Simulation summary

According to SOGGA, the V5Nb(10-10) surface (#164) (11.1 Å film) (remark: doubtful: it includes the strain energy of another functional's geometry) has a surface energy γ of 2.97 J/m2.
According to vdW-DF2, the Ni2HfSi2(100) surface (#129) (5.5 Å film) (remark: doubtful: it includes the strain energy of another functional's geometry) has a surface energy γ of 1.43 J/m2.
According to HSE06, the La2Mg3Ba(101) surface (#123) (11.4 Å film) (remark: doubtful: it includes the strain energy of another functional's geometry) has a surface energy γ of 0.77 J/m2.
According to LDA, the (101) surface of Ag2HgI4 (I-42m) (22.6 Å film) (remark: doubtful: it includes the strain energy of another functional's geometry) has a surface energy γ of 0.15 J/m2.
At the LDA level, the CuNiScMg(110) surface (#216) (6.6 Å film) (remark: doubtful: it includes the strain energy of another functional's geometry) shows a surface energy γ of 1.69 J/m2.
According to PBEsol, the Sn6CuLa2(010) surface (#38) (6.7 Å film) has a surface energy γ of 0.90 J/m2.
According to HSE06, the InPtMg(100) surface (#107) (15.6 Å film) (remark: doubtful: it includes the strain energy of another functional's geometry) has a surface energy γ of 1.20 J/m2.
At the PET-OMat-S (machine-learned potential) level, the In4GeS3(100) surface (#59) (8.3 Å film) shows a surface energy γ of 0.22 J/m2.
At the SOGGA level, the InNiRbCl6(11-20) surface (#149) (12.7 Å film) (remark: doubtful: it includes the strain energy of another functional's geometry) shows a surface energy γ of 0.21 J/m2.
According to HISS+SOC, the (0001) surface of Na2Li2PbSb2 (R-3m) (8.4 Å film) (remark: doubtful: it includes the strain energy of another functional's geometry) has a surface energy γ of 0.21 J/m2.
According to MACE-MPA-0 (machine-learned potential), the (10-10) surface of Y3PtIn3Sn2 (P-62m) (6.5 Å film) has a surface energy γ of 0.78 J/m2.
According to r2SCAN, the Cu2TlKCl4(010) surface (#23) (11.0 Å film) has a surface energy γ of 0.20 J/m2.